DFT results

Compound	Symmetry	Theory	Result
hexagonal TaMnFe₃Ge(112̄0) surface	P6₃mc	r²SCAN+rVV10	surface energy 2.57 J/m²
InNbWN4	P4/nmm	r2SCAN	volume 14.2 Å³ per atom
tetragonal CuGa₂PN₄	I4̄2m	r2SCAN	bulk modulus 211 GPa
hexagonal Cu₂Ni₄Se₅	P6₃/mmc	r²SCAN+rVV10	calculated least direct gap 0.46 eV